| Formula | Space group | System | Method | Remark | Result |
|---|---|---|---|---|---|
| anatase TiO2 | I41/amd | vacancy of Ti, net spin 1 μB at charge -1 and 0 μB at charge -2, in a metastable form at charge -1 | HISS | one charge is never the lowest (negative U); the host also self-traps holes; such values missed their lab check | vertical emission energy if radiative (hole capture at charge -2) 0.49 eV |
| monoclinic hafnium oxide | P21/c, #14 | La_Hf-C_O, 3-coordinate O site, mean O–Hf bond length 2.08 Å, spin-only moments 2 μB (charge +1) and 1 μB (charge 0), charge 0 in a higher-lying local minimum | DD-r2SCAN | it has rearranged away from the named sites; one charge is never the lowest (negative U); the host also self-traps holes; such values missed their lab check | vertical emission energy if radiative (hole capture at charge 0) 2.28 eV; vertical photoionization energy (hole release from charge +1) 4.68 eV |